Calculated properties

PW91 predicts that SnHf2SiO8 (space group P-1) ((1+1) SL) has an average electron effective mass of 0.46 m0.
DFT (r2SCAN) predicts that ZrSnSe2S2 (space group P3m1) (2 + 2 superlattice) has an average electron effective mass of 0.52 m0.
mBJ predicts that LaAl2SbO6 (space group P4/mmm) ((2+2) SL) has an average electron effective mass of 0.61 m0.
DFT-LDA gives B1 strontium sulphide an average electron effective mass of 0.45 m0.
DFT-LDA gives MoWSe2Te2 (space group P3m1) an average electron effective mass of 0.50 m0.
SCAN gives rock-salt calcium monotelluride (space group Fm-3m) an average electron effective mass of 0.36 m0.
DFT (r2SCAN) gives ZnCdMg2Se2S2 (space group C2/m) ((2+2) SL) an average electron effective mass of 0.28 m0.
DFT (PBE) gives Sn2RbCsBr6 (space group P4/mmm) ((1+1) SL) an average electron effective mass of 0.13 m0.
DFT-LDA predicts that NbTaLiNaO6 (space group R3) ((2+2) SL) (remark: doubtful) has an average electron effective mass of 1.12 m0.
rev-vdW-DF2 predicts that PtSnS4 (space group C2/m) has an average electron effective mass of 0.42 m0.
DFT (PBE) gives ZnCd3S2TeSe (space group Pm) ((2+2) SL) (remark: doubtful: the gap is so narrow that the bands may be inverted) an average electron effective mass of 0.08 m0.
GFN1-xTB (tight binding) gives tungsten sulfide selenide (space group P-3m1) ((4+4) SL) an average electron effective mass of 0.56 m0.
DFT-LDA gives SnGeSeTe (space group Pm) (remark: doubtful) an average electron effective mass of 0.21 m0.
DFT (PBEsol) predicts that RbNbO3 (space group P4mm) (remark: doubtful) has an average electron effective mass of 0.46 m0.
DFT (PBE) gives ScBN2 (space group P3m1) (remark: doubtful) an average electron effective mass of 0.97 m0.
WC predicts that Cd4S2TeSe (space group P-4m2) ((1+1) SL) has an average electron effective mass of 0.06 m0.
DFT (PBE) predicts that MgLiNaGeO4 (space group C2/m) ((2+2) SL) has an average electron effective mass of 0.38 m0.
DFT-LDA gives Al2AsP (space group R3m) (1 + 1 superlattice) an average electron effective mass of 0.31 m0.
DFT (PBE) predicts that BaSrZrSnO6 (space group Pmmm) (1 + 1 superlattice) has an average electron effective mass of 0.40 m0.
DFT (r2SCAN) gives Th2N2BrCl (space group P2_1/m) ((2+2) SL) an average electron effective mass of 0.71 m0.
LAK predicts that Al2In2AsPSb2 (space group Pmm2) ((1+1) SL) has an average electron effective mass of 0.11 m0.
MS2 predicts that ordered MgS0.5Te0.5 (space group R3m) has an average electron effective mass of 0.27 m0.
DFT (PBEsol) gives In2GaScO6 (space group P-3m1) ((2+2) SL) an average electron effective mass of 0.26 m0.
DFT (r2SCAN) predicts that Al2Ga2PAs2Sb (space group Cm) (2 + 2 superlattice) has an average electron effective mass of 0.12 m0.
DFT (PBEsol) gives SiGeO4 (space group Pmma) (2 + 2 superlattice) an average electron effective mass of 0.52 m0.
DFT (PBEsol) predicts that ordered Cd0.5Hg0.5S (space group Pmc2_1) ((1+1) SL) has an average electron effective mass of 0.04 m0.
DFT (PBE) predicts that Sn2KCsI6 (space group P4/mmm) ((1+1) SL) has an average electron effective mass of 0.11 m0.
DFT-LDA gives GaAlPAs (space group Pmm2) ((1+1) SL) an average electron effective mass of 0.31 m0.
DFT (PBE) predicts that ordered AlSb0.5As0.5 (space group Pca2_1) ((2+2) SL) has an average electron effective mass of 0.17 m0.
PBE+D3(BJ) gives WMoS2TeSe (space group P3m1) (1 + 1 superlattice) (remark: doubtful) an average electron effective mass of 0.54 m0.
r²SCAN+D4 predicts that AlIn3As2P2 (space group Amm2) ((1+1) SL) has an average electron effective mass of 0.07 m0.
DFT (PBEsol) gives Mg2Na2SbAs (space group Pmma) ((1+1) SL) an average electron effective mass of 0.14 m0.